According to GGA-PBE, HfGeO$_4$ [P2/c] has a calculated energy gap of 3.54 eV.